Compound	System	Functional	Remark	Result
trimethylsilylated α-cristobalite SiO2(101) (2.4 OSiMe3/nm², 2.4 OH/nm²)	C atom (in a molecule with no bond to the surface; bonded to 3 H and C; 0.5 Å below the adsorbate-free surface's top heavy atom) of intact adsorbed Hf(MeCp)2Me(OMe), coverage 0.61 × 10¹⁴ cm⁻²	HSE06 ΔSCF on r2SCAN+rVV10 geometries	not checked against measurements; one of several forms of this termination	core-level C 1s binding-energy shift (relative to C bonded to 3 H and C in gaseous Hf(MeCp)2Me(OMe), 1.50 Å from its heavy neighbour) -1.43 eV
fluorinated monoclinic HfO2(001), with 7.6 bridging F per nm²	C atom (bonded to 3 H and Si; one of 3 alike) of intact adsorbed SiMe3Cl, coverage 0.95 per nm²	PBEsol ΔSCF on r2SCAN+rVV10 geometries	not checked against measurements; one of several forms of this termination; the surface is metastable, as it has a lower form; at best metastable, as a reacted form is lower	core-level shift (CLS) of C 1s relative to the C atom with 3 H and one Si as nearest neighbors in the free Me3SiCl molecule -0.25 eV